{"compound": "amorphous In-Ga-O with In:Ga = 1:5", "system": "O atom (bonded to 3 Ga; 2.96 Å from the defect) at an O vacancy holding one H (charge -1; as H on metal; the missing O was bonded to 1 In and 2 Ga; nearest metals Ga at 1.6 Å, In at 1.7 Å, Ga at 2.2 Å, Ga at 3.3 Å and In at 3.4 Å)", "method": "r²SCAN", "remark": "not checked against measurements; a learned potential made the glass; metals trap two of the electrons, and in HSE06 such forms are almost never as stable as charge +1; includes a lasting rearrangement of the glass; without the cell's charged background, about 0.2 eV higher per unit of positive charge; with the core hole its sign may differ", "initial-state O 1s core-level binding energy shift relative to the O average in the defect-free film [eV]": 0.42, "initial-state chemical shift of the O 1s XPS binding energy from the same atom's defect-free value [eV]": 0.26}
{"compound": "amorphous In-Ga-Zn oxide (In:Ga:Zn = 1:3:6)", "system": "O atom (neighbours Ga at 1.90 Å (which has 4 O), Zn at 1.97 Å (4 O), Zn at 2.02 Å (4 O), Zn at 2.09 Å (4 O); 1.88 Å from the defect) at an O vacancy (charge +2; the missing O was bonded to 1 Ga and 2 Zn; nearest metals Zn at 1.8 Å, Ga at 2.4 Å, Zn at 2.5 Å, Zn at 2.7 Å and Ga at 2.8 Å)", "method": "r²SCAN", "remark": "not checked against measurements; a learned potential made the glass; includes a lasting rearrangement of the glass; without the cell's charged background, about 0.2 eV higher per unit of positive charge; with the core hole its sign may differ", "initial-state O 1s core-level binding energy shift relative to the O average in the defect-free film [eV]": 1.20, "initial-state chemical shift of the O 1s XPS binding energy from the same atom's defect-free value [eV]": 0.96}
{"compound": "amorphous In-Zn oxide (In:Zn = 5:1)", "system": "O atom (bonded to 2 In and 1 Zn; 3.70 Å from the defect) at an O vacancy holding one H (charge +1; as H on metal; the missing O was bonded to 3 In and 1 Zn; nearest metals In at 2.1 Å, In at 2.2 Å, In at 2.6 Å, Zn at 3.3 Å and In at 3.4 Å)", "method": "r²SCAN", "remark": "not checked against measurements; a learned potential made the glass; without the cell's charged background, about 0.2 eV higher per unit of positive charge; with the core hole its sign may differ", "initial-state O 1s core-level binding energy shift relative to the O average in the defect-free film [eV]": 0.21, "initial-state chemical shift of the O 1s XPS binding energy from the same atom's defect-free value [eV]": -0.01}
{"compound": "amorphous Ga-Zn oxide (Ga:Zn = 1:2)", "system": "O atom (bonded to 4 Zn; 3.99 Å from the defect) at interstitial H (charge -1; as H on metal; nearest metals Zn at 1.6 Å, Zn at 1.7 Å, Ga at 2.5 Å, Zn at 2.9 Å and Zn at 2.9 Å)", "method": "r²SCAN", "remark": "not checked against measurements; a learned potential made the glass; usually not the lowest form at this charge; includes a lasting rearrangement of the glass; without the cell's charged background, about 0.2 eV higher per unit of positive charge; with the core hole its sign may differ", "initial-state O 1s core-level binding energy shift relative to the O average in the defect-free film [eV]": -0.10, "initial-state chemical shift of the O 1s XPS binding energy from the same atom's defect-free value [eV]": -0.08}
{"compound": "amorphous InGaZnO_x (In/Ga/Zn molar ratio 1/1/4)", "system": "O atom (bonded to 1 In, 1 Ga and 1 Zn; 3.15 Å from the defect) at an O vacancy (charge 0; the missing O was bonded to 3 Zn; nearest metals Zn at 1.6 Å, Zn at 1.7 Å, Zn at 2.1 Å, Zn at 3.0 Å and Zn at 3.0 Å)", "method": "r²SCAN", "remark": "not checked against measurements; a learned potential made the glass; with the core hole its sign may differ", "initial-state O 1s core-level binding energy shift relative to the O average in the defect-free film [eV]": -0.38, "initial-state chemical shift of the O 1s XPS binding energy from the same atom's defect-free value [eV]": 0.21}
{"compound": "amorphous In-Ga-O with In:Ga = 3:1", "system": "O atom (bonded to 3 In and 1 Ga; 3.56 Å from the defect) at an O vacancy holding one H (charge +1; as H on metal; the missing O was bonded to 3 In and 1 Ga; nearest metals Ga at 1.8 Å, In at 2.2 Å, In at 2.3 Å, In at 2.8 Å and Ga at 3.4 Å)", "method": "r²SCAN", "remark": "not checked against measurements; a learned potential made the glass; without the cell's charged background, about 0.2 eV higher per unit of positive charge; with the core hole its sign may differ", "initial-state O 1s core-level binding energy shift relative to the O average in the defect-free film [eV]": 0.81, "initial-state chemical shift of the O 1s XPS binding energy from the same atom's defect-free value [eV]": 0.08}
{"compound": "amorphous InGaZnO_x (In/Ga/Zn molar ratio 2/1/3)", "system": "O atom (bonded to 2 In and 1 Zn; 3.19 Å from the defect) at interstitial H (charge -1; as H on metal; nearest metals Ga at 1.6 Å, In at 1.9 Å, Zn at 2.7 Å, Zn at 3.0 Å and Ga at 3.2 Å)", "method": "r²SCAN", "remark": "not checked against measurements; a learned potential made the glass; usually not the lowest form at this charge; without the cell's charged background, about 0.2 eV higher per unit of positive charge; with the core hole its sign may differ", "initial-state O 1s core-level binding energy shift relative to the O average in the defect-free film [eV]": -0.51, "initial-state chemical shift of the O 1s XPS binding energy from the same atom's defect-free value [eV]": -0.13}
{"compound": "amorphous In-Zn-O with In:Zn = 1:3", "system": "O atom (bonded to 1 In and 3 Zn; 3.63 Å from the defect) at interstitial H (charge +1; as a hydroxyl; nearest metals Zn at 2.3 Å, Zn at 2.4 Å, Zn at 2.5 Å, Zn at 2.8 Å and In at 3.3 Å)", "method": "r²SCAN", "remark": "not checked against measurements; a learned potential made the glass; includes a lasting rearrangement of the glass; without the cell's charged background, about 0.2 eV higher per unit of positive charge; with the core hole its sign may differ", "initial-state O 1s core-level binding energy shift relative to the O average in the defect-free film [eV]": 0.02, "initial-state chemical shift of the O 1s XPS binding energy from the same atom's defect-free value [eV]": 0.11}
{"compound": "amorphous In-Ga oxide (In:Ga = 2:1)", "system": "O atom (bonded to 1 In and 2 Ga; 2.89 Å from the defect) at an O vacancy holding two H (charge 0; as two H on metals; the missing O was bonded to 1 In and 2 Ga; nearest metals Ga at 1.9 Å, Ga at 2.0 Å, In at 2.5 Å, In at 3.1 Å and In at 3.3 Å)", "method": "r²SCAN", "remark": "not checked against measurements; a learned potential made the glass; with the core hole its sign may differ", "initial-state O 1s core-level binding energy shift relative to the O average in the defect-free film [eV]": -0.21, "initial-state chemical shift of the O 1s XPS binding energy from the same atom's defect-free value [eV]": 0.13}
{"compound": "amorphous In-Ga-Zn oxide (In:Ga:Zn = 3:2:1)", "system": "O atom (bonded to 1 In and 2 Ga; 3.75 Å from the defect) at an O vacancy holding two H (charge 0; as two H on metals; the missing O was bonded to 1 In and 2 Ga; nearest metals Ga at 2.1 Å, In at 2.1 Å, Ga at 2.4 Å, Ga at 3.2 Å and In at 3.7 Å)", "method": "r²SCAN", "remark": "not checked against measurements; a learned potential made the glass; with the core hole its sign may differ", "initial-state O 1s core-level binding energy shift relative to the O average in the defect-free film [eV]": 0.22, "initial-state chemical shift of the O 1s XPS binding energy from the same atom's defect-free value [eV]": 0.12}
{"compound": "amorphous InGaZnO_x (In/Ga/Zn molar ratio 1/2/1)", "system": "O atom (bonded to 1 In and 2 Ga; 3.76 Å from the defect) at interstitial H (charge +1; as a hydroxyl; nearest metals Ga at 2.4 Å, Ga at 2.5 Å, Zn at 2.9 Å, In at 3.1 Å and Ga at 3.2 Å)", "method": "r²SCAN", "remark": "not checked against measurements; a learned potential made the glass; without the cell's charged background, about 0.2 eV higher per unit of positive charge; with the core hole its sign may differ", "initial-state O 1s core-level binding energy shift relative to the O average in the defect-free film [eV]": 0.15, "initial-state chemical shift of the O 1s XPS binding energy from the same atom's defect-free value [eV]": 0.23}
{"compound": "amorphous In-Zn-O with In:Zn = 1:2", "system": "O vacancy (charge +2)", "method": "r²SCAN", "remark": "not checked against measurements; a learned potential made the glass; without the cell's charged background, about 0.2 eV higher per unit of positive charge; with the core hole its sign may differ; some sites aren't minima in HSE06; some sites include a lasting rearrangement of the glass", "defect-induced change in the average initial-state 1s binding energy of the same oxygen atoms within 4 Å of the defect (mean across 31 sites) [eV]": 0.18, "minimum over 31 defect sites of the mean initial-state O 1s core-level binding-energy shift of O atoms within 4 Å of the defect, relative to the same atoms without the defect [eV]": -0.04, "initial-state ΔEB(O 1s) (mean for the defect's O neighbors within 4 Å, referenced to the same atoms in the defect-free cell, highest of 31 sites) [eV]": 0.41}